Simulation summary

Compound & Case & Method & Remark & Total electron-impact ionization cross section at 10 eV [Å²] & Total electron-impact ionization cross section at 12 eV [Å²] & Total electron-impact ionization cross section at 15 eV [Å²] & Total electron-impact ionization cross section at 20 eV [Å²] & Total electron-impact ionization cross section at 30 eV [Å²] & Total electron-impact ionization cross section at 50 eV [Å²] \\
\hline
gaseous SbCl3(thf) & name: trichloro(tetrahydrofuran)antimony & binary-encounter-Bethe (BEB) theory on Hartree-Fock orbitals with an ωB97M-V threshold & not checked against measurements & 0.0233 & 0.386 & 2.69 & 8.06 & 15.9 & 22.5 \\
gaseous Al(allyl)Me2 & name: (allyl)dimethylaluminium & binary-encounter-Bethe (BEB) theory on G0W0 levels//ωB97X-D3(BJ) & not checked against measurements & 0.242 & 1.06 & 3.06 & 7.34 & 13.2 & 17.5 \\